Crystal, Symmetry, System, Functional, Binding energy relative to the Fermi level [eV]
PdSn, Pnma, Sn 3d5/2 core level, HSE06, 482.49